Computed values

formula & symmetry & system & functional & input bandgap (HSE06+SOC) [eV] \\
\hline
AuAlSnTe4 & I-4 & temperature: 600, bands: hse06, carriers: holes, doping: 19 & r2SCAN's bands fitted to HSE06's (with spin-orbit coupling) & 0.54 \\
Ag$_2$ZnO$_2$ & C2/c & - & r2SCAN's bands fitted to HSE06's (with spin-orbit coupling) & 1.37 \\
LiZrPdIn & F$\bar{4}$3m & temperature: 600, bands: hse06, carriers: holes, doping: 19 & r2SCAN's bands fitted to HSE06's (with spin-orbit coupling) & 0.81 \\
AsTe$_2$ & P2$_1$/c & temperature: 900, bands: hse06, carriers: electrons, doping: 19 & r2SCAN's bands fitted to HSE06's (with spin-orbit coupling) & 0.88 \\
Te2Se & P2/c & temperature: 300, bands: hse06, carriers: holes, doping: 19 & r2SCAN's bands fitted to HSE06's (with spin-orbit coupling) & 1.18 \\
AcP & Fm-3m & temperature: 900, bands: hse06, carriers: electrons, doping: 19 & r2SCAN's bands fitted to HSE06's (with spin-orbit coupling) & 0.48 \\